When Cs2NaLi2Br5 in P1 (Cm order) is calculated with CAM-B3LYP (remark: doubtful: it includes the strain energy of another functional's geometry), the energy difference ΔE with respect to the C2/m ordered configuration is 36.84 meV per atom. We ran LDA on Sr2ZrPbO6 in Pmma (remark: doubtful: it includes the strain energy of another functional's geometry) and found that its energy difference ΔE with respect to the C2/m ordered configuration is 2.911 meV per atom. When WSn2S4Se2 in #1 (P1 order) is calculated with LDA (remark: doubtful: it includes the strain energy of another functional's geometry), the energy difference ΔE with respect to the C2/m ordered configuration is -65.93 meV per atom. We ran optB88-vdW on HfSnSe4 in #2 (P-1 order with 50% unlike pairs) (remark: doubtful: it includes the strain energy of another functional's geometry) and found that its energy difference ΔE with respect to the C2/m ordered configuration is -14.92 meV per atom. When Sc2InGa2N5 in #2 (P-1 order with 44% unlike pairs) is calculated with HSE (remark: doubtful: it includes the strain energy of another functional's geometry), the energy difference ΔE with respect to the C2/m ordered configuration is -1.185 meV per atom. When Mg2ZnCdO4 in #1 (P1 order) is calculated with SCAN (remark: doubtful: it includes the strain energy of another functional's geometry), the energy difference ΔE with respect to the C2/m ordered configuration is 1.758 meV per atom. When HfTiSe4 in #15 is calculated with HSEsol (remark: doubtful: it includes the strain energy of another functional's geometry), the energy difference ΔE with respect to the C2/m ordered configuration is 0.166 meV per atom. When HfTa2AlC4 in #1 is calculated with PET-MAD-S 1.6 (machine-learned potential), the energy difference ΔE with respect to the C2/m ordered configuration is -21.87 meV per atom. When WOBr2I2 in #2 (P-1 order with 57% unlike pairs) is calculated with MACE-MPA-0 (machine-learned potential) (remark: doubtful: it includes the strain energy of another functional's geometry), the energy difference ΔE with respect to the C2/m ordered configuration is -8.457 meV per atom. When SrCaSe4 in P4/mmm is calculated with RPA@r2SCAN (remark: doubtful: it includes the strain energy of another functional's geometry), the energy difference ΔE with respect to the C2/m ordered configuration is 28.03 meV per atom. When PbSnTe2 in #12 is calculated with HSE (remark: doubtful: it includes the strain energy of another functional's geometry), the energy difference ΔE with respect to the C2/m ordered configuration is -0.310 meV per atom. When Pb3HgTe4 in P-1 (P-1 order) is calculated with GFN1-xTB (tight binding) (remark: doubtful: a label or description may not fit the structure that was computed), the energy difference ΔE with respect to the C2/m ordered configuration is 0.011 meV per atom. We ran PET-MAD-S 1.6 (machine-learned potential) on ZrSeTe in #5 (remark: doubtful: it includes the strain energy of another functional's geometry) and found that its energy difference ΔE with respect to the C2/m ordered configuration is 6.313 meV per atom. When FePt3Ni2 in #1 (Cm order) is calculated with RPA@PBEsol (remark: doubtful: it includes the strain energy of another functional's geometry), the energy difference ΔE with respect to the C2/m ordered configuration is -3.307 meV per atom. When MgY2Zn2Cd2 in P-1 (P-1 order with 29% unlike pairs) is calculated with HSE03 (remark: doubtful: it includes the strain energy of another functional's geometry), the energy difference ΔE with respect to the C2/m ordered configuration is 17.70 meV per atom. When W2Rh2CoAl5 in #1 (Cm order) is calculated with HSE (remark: doubtful: it includes the strain energy of another functional's geometry), the energy difference ΔE with respect to the C2/m ordered configuration is 3.695 meV per atom. When Cd2Sn2HgTe5 in #1 is calculated with PET-OMAD-S (machine-learned potential), the energy difference ΔE with respect to the C2/m ordered configuration is 0.419 meV per atom. When WSeTe in Cm is calculated with LDA (remark: doubtful: it includes the strain energy of another functional's geometry), the energy difference ΔE with respect to the C2/m ordered configuration is 47.87 meV per atom. When Ag2BiGaSe4 in P1 (Cm order) is calculated with WC (remark: doubtful: it includes the strain energy of another functional's geometry), the energy difference ΔE with respect to the C2/m ordered configuration is 17.84 meV per atom. When K3Ag2AuAs2 in #1 is calculated with vdW-DF2 (remark: doubtful: it includes the strain energy of another functional's geometry), the energy difference ΔE with respect to the C2/m ordered configuration is 1.382 meV per atom. We ran optB88-vdW on GaNbO4 in P1 (P1 order with 65% unlike pairs) (remark: doubtful: it includes the strain energy of another functional's geometry) and found that its energy difference ΔE with respect to the C2/m ordered configuration is 53.69 meV per atom. When Hf4CN2 in #1 is calculated with optPBE-vdW (remark: doubtful: it includes the strain energy of another functional's geometry), the energy difference ΔE with respect to the C2/m ordered configuration is -33.60 meV per atom. When RuTeCl in #2 (P-1 order with 62% unlike pairs) is calculated with N12 (remark: doubtful: it includes the strain energy of another functional's geometry), the energy difference ΔE with respect to the C2/m ordered configuration is 21.03 meV per atom. When Ta2SnS6 in #1 (Cm order) is calculated with SevenNet-l3i5 (machine-learned potential) (remark: doubtful: it includes the strain energy of another functional's geometry), the energy difference ΔE with respect to the C2/m ordered configuration is -1.785 meV per atom. When Cr2VNb2N5 in #1 (P1 order) is calculated with GAM (remark: doubtful: it includes the strain energy of another functional's geometry), the energy difference ΔE with respect to the C2/m ordered configuration is 24.14 meV per atom. We ran r2SCAN+D3(BJ) on ZrICl in #1 (Cm order) and found that its energy difference ΔE with respect to the C2/m ordered configuration is 37.91 meV per atom. When Ba4Cu2Au in #1 (Cm order) is calculated with optB88-vdW (remark: doubtful: it includes the strain energy of another functional's geometry), the energy difference ΔE with respect to the C2/m ordered configuration is -6.760 meV per atom. We ran r2SCAN+rVV10 on BaY2Se3 in #164 (P-3m1 order) (remark: doubtful: it includes the strain energy of another functional's geometry) and found that its energy difference ΔE with respect to the C2/m ordered configuration is 20.98 meV per atom. When SnGeSe2 in #12 is calculated with optB88-vdW (remark: doubtful: it includes the strain energy of another functional's geometry), the energy difference ΔE with respect to the C2/m ordered configuration is -4.655 meV per atom. We ran HSE on Zr2VCo2Cu in #2 (remark: doubtful: it includes the strain energy of another functional's geometry) and found that its energy difference ΔE with respect to the C2/m ordered configuration is -0.335 meV per atom. When Sc2IrNi2Pt in #2 is calculated with HSE12s (remark: doubtful: it includes the strain energy of another functional's geometry), the energy difference ΔE with respect to the C2/m ordered configuration is 0.649 meV per atom. When SrCa2In2As4 in #1 (P1 order) is calculated with LDA (remark: doubtful: it includes the strain energy of another functional's geometry), the energy difference ΔE with respect to the C2/m ordered configuration is -1.275 meV per atom.